When Pb2P2Te5 (#164) is calculated with r²SCAN+rVV10, the hole mass (harmonic mean over directions) is 0.150 m_e. When SnGeSeTe (Pmn21) is calculated with rVV10, the hole mass (harmonic mean over directions) is 0.252 m_e, the shear modulus (Hill average) is 12.42 GPa, the Young's modulus (Hill average) is 32.20 GPa and the Poisson's ratio (Hill average) is 0.296.